PBE0-D3(BJ)/SMD//B3LYP-D4 predicts that the aqueous In(OH)₂(H₂O)-PH₂ + OH⁻ reaction (In–P cleavage, InP cluster model) (3 further explicit waters, etchant at 1 mol/L, an alternative to the lowest path found, hydrolysis) (remark: this method missed its lab check; the metal has fewer neighbors than in many solids, so may react far more easily than its film; the metal may hold too few waters; ωB97M-V's barriers on metals are below measured ones) has a Gibbs energy barrier at 25 °C (largest rise from the reactants or any minimum reached first) of 114.8 kJ/mol.
LC-ωPBE-D3(BJ)/SMD//B3LYP-D4 predicts that the aqueous cleavage of the Si-H bond of SiF3-H by HF (3 further explicit waters, etchant at 1 mol/L, associative path) (remark: this method missed its lab check) has a Gibbs energy barrier at 25 °C (largest rise from the reactants or any minimum reached first) of 47.8 kJ/mol and a log10 of the Eyring rate per bond in s⁻¹ (25 °C, 1 mol/L of etchant) of 4.4.
ωB97M-V/C-PCM//B3LYP-D4 predicts that the aqueous cleavage of the Si-O bond of Si(CH3)-O at a corner of the cage Si4O6, whose other corners bear H (a cluster model of a low-k organosilicate) by OH⁻ (3 further explicit waters, etchant at 1 mol/L, associative path) (remark: this method missed its lab check) has a Gibbs energy barrier at 25 °C (largest rise from the reactants or any minimum reached first) of 53.2 kJ/mol and a log10 of the Eyring rate per bond in s⁻¹ (25 °C, 1 mol/L of etchant) of 3.5.
ωB97M-V/C-PCM//B3LYP-D4 gives the aqueous cleavage of the Sn-O bond of Sn(OH)3-OGa(OH)2(H2O) (a cluster model of an oxide of In, Ga, Zn or Sn, such as IGZO or ITO) by H3PO4 (3 further explicit waters, etchant at 1 mol/L, a second alternative to the lowest path found, a path on which the metal first binds the new group) (remark: this method missed its lab check; the metal has fewer neighbors than in many solids, so may react far more easily than its film; the metal may hold too few waters; ωB97M-V's barriers on metals are below measured ones; forms with a further bridge, which can be much lower, were left out) a Gibbs energy barrier at 25 °C (largest rise from the reactants or any minimum reached first) of 92.0 kJ/mol.
ωB97M-V/C-PCM//B3LYP-D4 gives the aqueous cleavage of the Sn-O bond of Sn(OH)3-OZn(OH)(H2O)2 (a cluster model of an oxide of In, Ga, Zn or Sn, such as IGZO or ITO) by HF with H3O⁺ (3 further explicit waters, etchant at 1 mol/L, its parts already together, a path on which the metal first binds the new group) (remark: this method missed its lab check; the metal has fewer neighbors than in many solids, so may react far more easily than its film; the metal may hold too few waters; ωB97M-V's barriers on metals are below measured ones; forms with a further bridge, which can be much lower, were left out) a Gibbs energy barrier at 25 °C (largest rise from the reactants or any minimum reached first) of 46.2 kJ/mol and a log10 of the Eyring rate per bond in s⁻¹ (25 °C, 1 mol/L of preassociated etchant) of 4.7.
LC-ωPBE-D3(BJ)/SMD//B3LYP-D4 gives the aqueous cleavage of the Si-O bond of Si(OSi(OH)3)F2-OSi(OH)3 (a cluster model of SiO2) by H3PO4 (3 further explicit waters, etchant at 1 mol/L, an alternative to the lowest path found, associative path) (remark: this method missed its lab check) a Gibbs energy barrier at 25 °C (largest rise from the reactants or any minimum reached first) of 49.9 kJ/mol.
ωB97M-V/SMD//B3LYP-D4 gives the aqueous Ga(OH)₂(H₂O)-AsH₂ + HF₂⁻ reaction (Ga–As cleavage, GaAs cluster model) (3 further explicit waters, etchant at 1 mol/L, a path on which the metal first binds the new group) (remark: this method missed its lab check; the metal has fewer neighbors than in many solids, so may react far more easily than its film; the metal may hold too few waters; ωB97M-V's barriers on metals are below measured ones) a Gibbs energy barrier at 25 °C (largest rise from the reactants or any minimum reached first, even off the path) of 87.2 kJ/mol and a log10 of the Eyring rate per bond in s⁻¹ (25 °C, 1 mol/L of etchant) of -2.5.
ωB97M-V/SMD//B3LYP-D4 gives the aqueous cleavage of the Ga-N bond of Ga(OH)2(H2O)-NHGa(OH)2(H2O) (a cluster model of GaN) by oxalic acid (3 further explicit waters, etchant at 1 mol/L, a path on which the metal first binds the new group) (remark: this method missed its lab check; rough, as its top isn't a saddle; the metal has fewer neighbors than in many solids, so may react far more easily than its film; the metal may hold too few waters; ωB97M-V's barriers on metals are below measured ones; forms with a further bridge, which can be much lower, were left out) a Gibbs energy barrier at 25 °C (largest rise from the reactants or any minimum reached first) of 59.9 kJ/mol and a log10 of the Eyring rate per bond in s⁻¹ (25 °C, 1 mol/L of etchant) of 2.3.
ωB97M-V/C-PCM//B3LYP-D4 gives the aqueous cleavage of the Si-N bond of Si(NH2)F2-NHSiH3 (a cluster model of silicon nitride) by HF (3 further explicit waters, etchant at 1 mol/L, an alternative to the lowest path found, associative path) (remark: this method missed its lab check; ωB97M-V's Si-N barriers are far below those from measured etch rates) a Gibbs energy barrier at 25 °C (largest rise from the reactants or any minimum reached first) of 41.6 kJ/mol.
LC-ωPBE-D3(BJ)/SMD//B3LYP-D4 gives the oxidation of the Si-Si bond in the silicon cluster model Si(SiH₃)(OH)₂-SiH₃ by aqueous H₂O₂/NH₃ (3 further explicit waters, etchant at 1 mol/L, its parts already together, multistep oxidation) (remark: this method missed its lab check) a Gibbs energy barrier at 25 °C (largest rise from the reactants or any minimum reached first) of 62.1 kJ/mol and a log10 of the Eyring rate per bond in s⁻¹ (25 °C, 1 mol/L of preassociated etchant) of 1.9.
LC-ωPBE-D3(BJ)/SMD//B3LYP-D4 predicts that the aqueous cleavage of the Si-O bond of Si(OH)3-OAl(OH)3⁻ (a cluster model of a silicate of Al) by water (3 further explicit waters, in pure water, associative path) (remark: this method missed its lab check; the metal has fewer neighbors than in many solids, so may react far more easily than its film; the metal may hold too few waters; forms with a further bridge, which can be much lower, were left out) has a Gibbs energy barrier at 25 °C (largest rise from the reactants or any minimum reached first) of 107.1 kJ/mol and a log10 of the Eyring rate per bond in s⁻¹ (25 °C, in pure water) of -6.0.
ωB97M-V/C-PCM//B3LYP-D4 predicts that Ge-Si bond breaking by H₃PO₄(aq) in SiGe modeled as a GeH₂(SiH₃)-SiH₃ cluster (3 further explicit waters, etchant at 1 mol/L, direct path with no adduct) (remark: this method missed its lab check; ωB97M-V's barriers for Ge and SiGe are far above those from measured etch rates) has a Gibbs energy barrier at 25 °C (largest rise from the reactants or any minimum reached first) of 193.9 kJ/mol and a log10 of the Eyring rate per bond in s⁻¹ (25 °C, 1 mol/L of etchant) of -21.2.
ωB97M-V/C-PCM//B3LYP-D4 predicts that the aqueous cleavage of the Si-O bond of Si(OSiH3)2(OH)-OSiH3 (a cluster model of SiO2) by H2O2 (keeping its O-O bond) (3 further explicit waters, etchant at 1 mol/L, an alternative to the lowest path found, associative path) (remark: this method missed its lab check) has a Gibbs energy barrier at 25 °C (largest rise from the reactants or any minimum reached first) of 89.3 kJ/mol.
PBE0-D3(BJ)/SMD//B3LYP-D4 predicts that HF₂⁻-induced Si–C bond scission in Si(OH)₂F–CH₃ (low-k OSG cluster model) in aqueous solution (3 further explicit waters, etchant at 1 mol/L, an alternative to the lowest path found, associative path) (remark: this method missed its lab check) has a Gibbs energy barrier at 25 °C (largest rise from the reactants or any minimum reached first) of 146.0 kJ/mol.
ωB97M-V/C-PCM//B3LYP-D4 gives the aqueous cleavage of the Ge-Ge bond of GeH2(GeH3)-GeH3 (a cluster model of germanium) by NH2O⁻ (3 further explicit waters, etchant at 1 mol/L, direct path with no adduct) (remark: this method missed its lab check; ωB97M-V's barriers for Ge and SiGe are far above those from measured etch rates) a Gibbs energy barrier at 25 °C (largest rise from the reactants or any minimum reached first) of 113.5 kJ/mol and a log10 of the Eyring rate per bond in s⁻¹ (25 °C, 1 mol/L of etchant) of -7.1.
ωB97M-V/C-PCM//B3LYP-D4 gives aqueous H₂O₂ oxidation of the Ge–H bond in the SiGe model cluster Ge(GeH₃)₂(SiH₃)–H (3 further explicit waters, etchant at 1 mol/L, one-step oxidation) (remark: this method missed its lab check; B3LYP-D4 and ωB97M-V disagree, so the saddle may be misplaced; probably too high, as this functional overestimates saddles with a long O-O bond; ωB97M-V's barriers for Ge and SiGe are far above those from measured etch rates) a Gibbs energy barrier at 25 °C (largest rise from the reactants or any minimum reached first) of 168.4 kJ/mol and a log10 of the Eyring rate per bond in s⁻¹ (25 °C, 1 mol/L of etchant) of -16.7.
r2SCAN-D4/SMD//B3LYP-D4 gives the aqueous VO(OH)₂-OVO(OH)₂ + OH⁻ reaction (V–O cleavage, V₂O₅ cluster model) (3 further explicit waters, etchant at 1 mol/L, hydrolysis) (remark: this method missed its lab check; the metal has fewer neighbors than in many solids, so may react far more easily than its film; the metal may hold too few waters; ωB97M-V's barriers on metals are below measured ones; forms with a further bridge, which can be much lower, were left out) a Gibbs energy barrier at 25 °C (largest rise from the reactants or any minimum reached first) of 45.2 kJ/mol and a log10 of the Eyring rate per bond in s⁻¹ (25 °C, 1 mol/L of etchant) of 4.9.
PBE0-D3(BJ)/SMD//B3LYP-D4 predicts that the aqueous cleavage of the Si-N bond of Si(OH)3-NH2 (a cluster model of silicon nitride) by water (helped by ethylenediamine) (3 further explicit waters, etchant at 1 mol/L, associative path) (remark: this method missed its lab check; ωB97M-V's Si-N barriers are far below those from measured etch rates) has a Gibbs energy barrier at 25 °C (largest rise from the reactants or any minimum reached first) of 41.9 kJ/mol and a log10 of the Eyring rate per bond in s⁻¹ (25 °C, 1 mol/L of etchant) of 5.5.
ωB97M-V/SMD//B3LYP-D4 predicts that the aqueous cleavage of the Si-N bond of Si(NH2)2(OH)-NHSiH3 (a cluster model of silicon nitride) by HO2⁻ (keeping its O-O bond) (3 further explicit waters, etchant at 1 mol/L, an alternative to the lowest path found, associative path) (remark: this method missed its lab check; ωB97M-V's Si-N barriers are far below those from measured etch rates) has a Gibbs energy barrier at 25 °C (largest rise from the reactants or any minimum reached first) of 46.8 kJ/mol.
LC-ωPBE-D3(BJ)/SMD//B3LYP-D4 predicts that Ga-As bond breaking by HCl(aq) in GaAs modeled as a GaCl₂(H₂O)-AsH₂ cluster (3 further explicit waters, etchant at 1 mol/L, its parts already together, an alternative to the lowest path found, a path on which the metal first binds the new group) (remark: this method missed its lab check; the vibrations don't confirm a saddle; the metal has fewer neighbors than in many solids, so may react far more easily than its film; the metal may hold too few waters; ωB97M-V's barriers on metals are below measured ones) has a Gibbs energy barrier at 25 °C (largest rise from the reactants or any minimum reached first) of 25.4 kJ/mol.
ωB97M-V/C-PCM//B3LYP-D4 predicts that Si-O bond breaking by HF(aq) in SiO₂ modeled as a Si(OH)₂F-OSiH₃ cluster (no further explicit waters, etchant at 1 mol/L, an alternative to the lowest path found, associative path) (remark: this method missed its lab check; the vibrations don't confirm a saddle) has a Gibbs energy barrier at 25 °C (largest rise from the reactants or any minimum reached first) of 101.7 kJ/mol.
r2SCAN-D4/SMD//B3LYP-D4 gives water-induced Ge–Ge bond scission in the Ge(GeH₃)(OH)₂-GeH₃ cluster model of germanium in aqueous solution (3 further explicit waters, in pure water, associative path) (remark: this method missed its lab check; ωB97M-V's barriers for Ge and SiGe are far above those from measured etch rates) a Gibbs energy barrier at 25 °C (largest rise from the reactants or any minimum reached first) of 122.1 kJ/mol and a log10 of the Eyring rate per bond in s⁻¹ (25 °C, in pure water) of -8.6.
LC-ωPBE-D3(BJ)/SMD//B3LYP-D4 gives the aqueous cleavage of the Si-F bond of Si(OSiH3)3-F (a cluster model of fluorinated SiO2) by water (helped by F⁻) (3 further explicit waters, etchant at 1 mol/L, associative path) (remark: this method missed its lab check) a Gibbs energy barrier at 25 °C (largest rise from the reactants or any minimum reached first, even off the path) of 57.4 kJ/mol and a log10 of the Eyring rate per bond in s⁻¹ (25 °C, 1 mol/L of etchant) of 2.7.
PBE0-D3(BJ)/SMD//B3LYP-D4 gives the aqueous cleavage of the Si-N bond of Si(OSiH3)2(OH)-NHSiH3 (a cluster model of silicon oxynitride) by HF (3 further explicit waters, etchant at 1 mol/L, associative path) (remark: this method missed its lab check; ωB97M-V's Si-N barriers are far below those from measured etch rates) a Gibbs energy barrier at 25 °C (largest rise from the reactants or any minimum reached first) of 56.9 kJ/mol and a log10 of the Eyring rate per bond in s⁻¹ (25 °C, 1 mol/L of etchant) of 2.8.
ωB97M-V/SMD//B3LYP-D4 gives Si nitride Si-N bond cleavage by HF₂⁻ (SiH(OH)₂-NHSiH₃ cluster, aqueous phase) (3 further explicit waters, etchant at 1 mol/L, an alternative to the lowest path found, associative path) (remark: this method missed its lab check; ωB97M-V's Si-N barriers are far below those from measured etch rates) a Gibbs energy barrier at 25 °C (largest rise from the reactants or any minimum reached first) of 63.2 kJ/mol.
ωB97M-V/SMD//B3LYP-D4 gives the aqueous cleavage of the Si-O bond of SiF3-OAs(OH)2 (a cluster model of arsenic-doped oxide) by acid hydrolysis with H3O⁺ (3 further explicit waters, etchant at 1 mol/L, associative path) (remark: this method missed its lab check; probably too high, as the hydronium must stay beside the bond) a Gibbs energy barrier at 25 °C (largest rise from the reactants or any minimum reached first) of 59.1 kJ/mol, a log10 of the Eyring rate per bond in s⁻¹ (25 °C, 1 mol/L of etchant) of 2.4 and a log10 of the second-order Eyring rate constant per bond in L mol⁻¹ s⁻¹ (25 °C, dilute limit) of 2.4.
LC-ωPBE-D3(BJ)/SMD//B3LYP-D4 gives the oxidation of the Ge–Si bond in SiGe (modeled by the cluster Ge(SiH₃)(OH)₂-SiH₃) by H₂O₂ combined with HCl in aqueous solution (3 further explicit waters, etchant at 1 mol/L, its parts already together, an alternative to the lowest path found, multistep oxidation) (remark: this method missed its lab check; ωB97M-V's barriers for Ge and SiGe are far above those from measured etch rates) a Gibbs energy barrier at 25 °C (largest rise from the reactants or any minimum reached first) of 112.6 kJ/mol.
LC-ωPBE-D3(BJ)/SMD//B3LYP-D4 predicts that Ge–H bond cleavage in the germanium cluster model GeH(GeH₃)₂-H by HF₂⁻ in aqueous solution (2 further explicit waters, etchant at 1 mol/L, direct path with no adduct) (remark: this method missed its lab check; ωB97M-V's barriers for Ge and SiGe are far above those from measured etch rates) has a Gibbs energy barrier at 25 °C (largest rise from the reactants or any minimum reached first) of 138.4 kJ/mol and a log10 of the Eyring rate per bond in s⁻¹ (25 °C, 1 mol/L of etchant) of -11.5.
r2SCAN-D4/SMD//B3LYP-D4 predicts that the B(OH)₂-OSi(OH)₃ + HF reaction in water (B–O cleavage, borosilicate glass cluster model) (3 further explicit waters, etchant at 1 mol/L, an alternative to the lowest path found, associative path) (remark: this method missed its lab check) has a Gibbs energy barrier at 25 °C (largest rise from the reactants or any minimum reached first) of 41.9 kJ/mol.
LC-ωPBE-D3(BJ)/SMD//B3LYP-D4 predicts that the aqueous cleavage of the Si-N bond of Si(SiH3)(NH2)2-NHSiH3 (a cluster model of silicon-rich nitride) by HF2⁻ (3 further explicit waters, etchant at 1 mol/L, associative path) (remark: this method missed its lab check; probably overstates the barrier, as another protonated group would leave first; ωB97M-V's Si-N barriers are far below those from measured etch rates) has a Gibbs energy barrier at 25 °C (largest rise from the reactants or any minimum reached first) of 78.8 kJ/mol and a log10 of the Eyring rate per bond in s⁻¹ (25 °C, 1 mol/L of etchant) of -1.0.
r2SCAN-D4/SMD//B3LYP-D4 predicts that the aqueous reaction Zr(OH)₃-NH₂ + F⁻ (Zr–N cleavage, cluster model of an oxidized Zr nitride surface) (3 further explicit waters, etchant at 1 mol/L, a path on which the metal first binds the new group) (remark: this method missed its lab check; the metal has fewer neighbors than in many solids, so may react far more easily than its film; the metal may hold too few waters; ωB97M-V's barriers on metals are below measured ones) has a Gibbs energy barrier at 25 °C (largest rise from the reactants or any minimum reached first) of 34.5 kJ/mol and a log10 of the Eyring rate per bond in s⁻¹ (25 °C, 1 mol/L of etchant) of 6.7.
PBE0-D3(BJ)/SMD//B3LYP-D4 gives the aqueous cleavage of the Si-H bond of SiH3-H by water (3 further explicit waters, in pure water, direct path with no adduct) (remark: this method missed its lab check) a Gibbs energy barrier at 25 °C (largest rise from the reactants or any minimum reached first) of 117.8 kJ/mol and a log10 of the Eyring rate per bond in s⁻¹ (25 °C, in pure water) of -7.8.